[HSE12s] CoCu3Ti4 [I4mm], neutral point defect Ti_Cu (next to 4 Co, 4 Cu and 6 Ti), 32-atom cell: density of electronic states g(E) within roughly 0.4 eV on either side of the Fermi level = 0.615 states/eV per atom
[r2SCAN+SOC] AgPd [P-6m2]: density of electronic states g(E) within roughly 0.4 eV on either side of the Fermi level = 0.452 states/eV per atom